DFT results

- InNiRhZr [F-43m], neutral zirconium vacancy (VZr), calculated in a cell of 32 atoms: GGA-PBEsol density of states within about 0.4 eV of the Fermi level 0.772 states/eV per atom